Formula; Symmetry; System; Functional; Remark; Highest Γ-point phonon frequency [1/cm]
In3NSb2; I-4m2, #119; -; DFT (LDA); without LO-TO splitting; 339
strontium orthostannate (Sr2SnO4); Cmce, #64; at 5 GPa; DFT-HSE06; without LO-TO splitting; 817
TaNb2Mo5; I4/mmm; -1.5% biaxial strain in the (001) plane, other dimensions held; DFT-r2SCAN; without LO-TO splitting; 270
cesium gold phosphide (Cs3Au3P2); R-3m, #166; +2.25% uniaxial strain along [11-20]; DFT-r2SCAN; without LO-TO splitting; 306
Ba-Mg-Zn-Al compound BaMgZnAl; F-43m, #216; at 1.5 GPa; DFT (LDA); without LO-TO splitting; 210
V-Ga compound V2Ga; I4/mmm, #139; -; DFT-PBEsol; without LO-TO splitting; 269
indium gallium aluminum phosphide (InGa2Al2P5); I-4m2, #119; -; GFN1-xTB (tight binding); without LO-TO splitting; 397
CuInSiTe4; I-4, #82; -; DFT-r2SCAN; without LO-TO splitting; 349
fluorite-type PtSn2; Fm-3m, #225; -; DFT-PBEsol; without LO-TO splitting; 144
CaHOF; R3m, #160; +1.6% biaxial strain in the (0001) plane, other dimensions held; vdW-DF3-opt2; without LO-TO splitting; 3490
NSe2O; P-1; at 1 GPa; rVV10; without LO-TO splitting; 761
Cu-Ga compound Cu5Ga; Cmmm, #65; +1% biaxial strain in the (001) plane; DFT-HSE06; without LO-TO splitting; 221
yttrium copper tin sulfide (YCuSnS3); Ama2, #40; -; PET-OMat-S (machine-learned potential); without LO-TO splitting; 298
In2Ga2AsSb3; Pmm2, #25; -; DFT-PBEsol; without LO-TO splitting; 221
AgGaCl3Br; P1, #1; +2% uniaxial strain along [100], other dimensions held; DFT-r2SCAN; without LO-TO splitting; 358
GaSbO4; F-43m; -; DFT-r2SCAN; "doubtful: two programs disagree under PBEsol; without LO-TO splitting"; 1013
gold indium antimonide (Au4In7Sb); P-43m, #215; -; DFT-r2SCAN; without LO-TO splitting; 146
GeInSbSe; P3m1, #156; on the lattice of GeGaSbSe; rVV10; without LO-TO splitting; 252
A15 vanadium-gallium; -; -; PET-MAD-S 1.6 (machine-learned potential); without LO-TO splitting; 251
Ir-Pt compound IrPt4; I4/m, #87; +2% uniaxial strain along [110], other dimensions held; MACE-MPA-0 (machine-learned potential); without LO-TO splitting; 153
calcium magnesium bismuth arsenide (CaMg2BiAs); P3m1, #156; -; PET-OMAD-S (machine-learned potential); without LO-TO splitting; 252
Al5N2AsSb2; R3m; -; PET-OMAD-S (machine-learned potential); without LO-TO splitting; 680
Ag2Se; Pnma; -; DFT-r2SCAN; without LO-TO splitting; 171
GeSi2; Imma, #74; at 2 GPa; DFT-r2SCAN; without LO-TO splitting; 516
Hg3BeSeTe3; Pmm2, #25; -; DFT-r2SCAN; without LO-TO splitting; 437
Hg3AsClI2; Pm; -; PET-MAD-S 1.6 (machine-learned potential); without LO-TO splitting; 220
Nb-Mo-Au compound Nb2MoAu2; I4/mmm, #139; -; DFT-PBEsol; without LO-TO splitting; 252
In3Ga3SSe5; Cm, #8; -; SevenNet-0+D3(BJ) (machine-learned potential); without LO-TO splitting; 283
Mo-Pt compound MoPt3; P4/mmm, #123; -; DFT-PBEsol; without LO-TO splitting; 241
La-Ga-Al compound LaGaAl; P-6m2, #187; -; DFT (LDA); without LO-TO splitting; 333
La-Zr-Ir compound LaZr2Ir2; I4/mmm, #139; at 2 GPa; DFT-PBEsol; without LO-TO splitting; 236
PtNO2F6; Cmmm; -; r2SCAN+D3(BJ); without LO-TO splitting; 2446